{"formula": "BaZrO(TeO₃)₂", "sg": "Ama2, #40", "xc": "r2SCAN+rVV10", "computed E_gap [eV]": 2.83}
{"formula": "PbGe₄Si₃", "sg": "I4̄2m, #121", "xc": "r2SCAN+rVV10", "V/N [Å3/atom]": 23.2}
{"formula": "Ca₂(O₂)F₂", "sg": "P3̄m1, #164", "xc": "r2SCAN+rVV10", "density [g/cm3]": 3.08, "energy relative to the most stable decomposition products [meV/atom]": 100, "atomization energy per atom [eV atom⁻¹]": 5.14}
{"formula": "Rb₂YScS₄", "sg": "R3̄m, #166", "xc": "r²SCAN", "V/N [Å3/atom]": 25.9}
{"formula": "GaSiSb", "sg": "P4₁2₁2, #92", "case": "(203) slab", "xc": "r²SCAN", "γ_surf [J/m2]": 0.88}
{"formula": "LaSb₃Te₆", "sg": "R3m, #160", "case": "(112̄0) slab", "xc": "r2SCAN+rVV10", "γ_surf [J/m2]": 0.54}
{"formula": "OsGaAs", "sg": "C2/m, #12", "xc": "r2SCAN+rVV10", "V/N [Å3/atom]": 15.7}
{"formula": "NaC₅AsO", "sg": "R3m, #160", "xc": "r2SCAN+rVV10", "total magnetic moment per atom [μB per atom]": 0.00}